The reaction H2O(g) → OH* + H* (dissociative adsorption) at neighbouring atoms of two dimers in one row (bare Ge and bare Ge) on 2×1-reconstructed clean Si(001) (A = 2.36 nm² per surface cell) was studied in r²SCAN+rVV10, where its TS distance between the O and Ge atoms that become bonded equals 1.94 angstrom, its TS distance between the H and Ge atoms that become bonded equals 1.75 angstrom, its TS bond length of the O–H bond that is cleaved equals 1.45 angstrom and its lower bound on the TS imaginary frequency equals 1116 cm^-1.